Simulation summary

When the reaction [C2H3O2]* + Hf(OtBu)4 → OtBu* + [C2H3O2]Hf(OtBu)3* (Hf(OtBu)4 = tetrakis(tert-butoxo)hafnium) at a full inhibitor layer of acetic acid (bound by AcOH + OH* → C2H3O2* + H2O; 6.7 per nm²) on amorphous HfO2 with 6.7 OH/nm² (1.19 nm² supercell) is calculated with ωB97M-V//r²SCAN+rVV10 (remark: not checked against measurements; crowded by its periodic images; from a constrained structure, not a true saddle; one patch of a glass that a learned potential made; other bonds change too), the reaction barrier from the adsorbed state is 2.09 eV.
When a surface O atom (bonded to Si, and to Si of the adsorbate; level with the adsorbate-free surface's top heavy atom) beside the adsorbed product of the step O-SiMe2(NMe2)* + H2O2 → O-SiMe2(OOH)* + HNMe2 (earlier: SiMe2(NMe2)2 binds at O-H and loses NMe2 as HNMe2) on OH-terminated α-cristobalite SiO2(101) bearing 4.9 single Si–OH groups per square nanometer (adsorbed at a surface density of 0.61 × 10¹⁴ per cm²) is calculated with HSE06 ΔSCF on r²SCAN+rVV10 geometries (remark: its lab check passed, but had no case like this; the product may have lower forms), the O 1s binding energy (referenced to the vacuum level of the adsorbate-free surface, calibrated to one measured line) is 537.68 eV and the O 1s core-level shift with respect to the substrate line is -0.27 eV.
When the breakup of free SiCl(OH)2⁺ into the OH⁺ fragment ion and its neutral partner SiCl(OH) is calculated with ωB97M-V//ωB97X-D3(BJ) (remark: not checked against measurements), the dissociation energy at 0 K is 9.21 eV.
When the band of the antisymmetric N-C stretch of CH3 bonded to N (mixed with the skeletal bend at Hf bonded to three N and three Ru; one mode per cell) at the reacting site after the step Hf(NMe2)4 → Hf(NMe2)3* + NMe2* on adsorbate-free Ru(0001) (cell area 1.0 nm²) is calculated with PBEsol (remark: such values missed their lab check in r2SCAN+rVV10; the product may have lower forms), the band position (harmonic approximation) is 1173 1/cm.
We ran r²SCAN-D4/SMD//B3LYP-D4 on low-k OSG hydrolysis in water with HF assisting (cluster Si(CH3)3-OSiH3, Si-O bond broken) (direct reaction in 1 M etchant without forming an adduct, 3 extra explicit solvent waters) (remark: this method missed its lab check; the change with temperature is unreliable) and found that its log10 k (Eyring, per bond, k in s⁻¹, 80 °C, 1 M etchant) is -4.5.
We ran binary-encounter-Bethe (BEB) theory on Hartree-Fock orbitals with an ωB97M-V threshold on gaseous PhCHO (name: benzaldehyde) (remark: not checked against measurements) and found that its total ionisation cross section σ_ion for 70 eV electrons is 14.9 Å², its total ionisation cross section σ_ion for 100 eV electrons is 14.7 Å², its total ionisation cross section σ_ion for 200 eV electrons is 11.9 Å², its total ionisation cross section σ_ion for 500 eV electrons is 7.12 Å² and its total ionisation cross section σ_ion for 1000 eV electrons is 4.35 Å².
We ran B2GP-PLYP-D3(BJ)//ωB97X-D3(BJ) on gaseous TeHF (name: fluorohydridotellurium) and found that its electron affinity E(optimized neutral) − E(optimized anion) is 1.16 eV.
We ran ωB97M-V//ωB97X-D3(BJ) on the gas-phase dissociation TeH(OEt)⁺ → TeH + OEt⁺ (rearranged) (remark: not checked against measurements) and found that its dissociation energy at 0 K is -0.01 eV.
When the gas-phase reaction AsH2(NEtMe) → AsH + HNEtMe is calculated with transition-state theory on r²SCAN-D4//PBE0-D3(BJ) (remark: not checked against measurements; the products need a change of spin), the log10 of the high-pressure-limit rate constant in s⁻¹ at 200 °C is -4.7, the log10 of the high-pressure-limit rate constant in s⁻¹ at 300 °C is -1.6 and the log10 of the high-pressure-limit rate constant in s⁻¹ at 400 °C is 0.6.
We ran r²SCAN+rVV10 on wurtzite AlN with Sc on 25% of the cation sites, with the dopants filling adjacent basal planes in turn (stress-free, Al36Sc12N48 cell, single domain) and found that its piezoelectric charge coefficient (d33) is 6.6 pm/V, its piezoelectric charge coefficient (d31) is -2.8 pm/V, its piezoelectric charge coefficient (d15) is -6.8 pm/V and its effective piezoelectric coefficient d33,f of a clamped film along c is 4.50 pm/V.
When CNH* → NH* + C* on Co(0001) is calculated with rev-vdW-DF2 (remark: not checked against measurements), the ΔE of reaction with adsorbates at infinite separation is -0.28 eV.
When a Zn atom (bonded to 4 O at 1.94 to 2.07 Å) in amorphous indium-zinc oxide (1:3 In:Zn) (undefected host, quenched structure no. 4) is calculated with HSE06 on r²SCAN geometries (remark: such values missed their lab check; a learned potential made the glass; the sign means little, as η is near 1), the electric quadrupole interaction constant C_Q(⁶⁷Zn) is -13.1 MHz.
We ran r2SCAN on As(Al) in α-alumina (in the q = -2 charge state) and found that its average net Bader charge of 3 oxygen atoms at a distance of 4.7 Å from the defect centre is -1.67 e.
We ran r²SCAN+rVV10//PBE0-D3(BJ) on the gas-phase reaction SiH3OCH(CH2N(CH3)2)(CH3) → SiH3OC(CH2)(CH3) + HN(CH3)2 (remark: not checked against measurements) and found that its ΔH_rxn at 298 K is 69.8 kJ/mol.
We ran RPBE at r²SCAN's lattice on C on O's site next to interstitial H in beta-Ga2O3 (C2/m) (charge +3, at a 3-fold site of O, C1 but nearly Cs symmetry, local vibrational mode: the highest of 5, mainly a stretch of C-H) and found that its harmonic wavenumber ν̃ is 3016 1/cm.
When fluorine interstitial defect in amorphous In-Ga-Zn oxide of metal composition In:Ga:Zn = 1:1:2 (fluoride site at q = -1, bond lengths F–Zn 2.01 Å and F–In 2.16 Å, E_F at the CBM, referenced to ½F2) is calculated with HSE06 (relaxed in HSE06) (remark: a learned potential made the glass; not checked against measurements; one site in one model), the defect formation energy, q = -1 is -3.57 eV.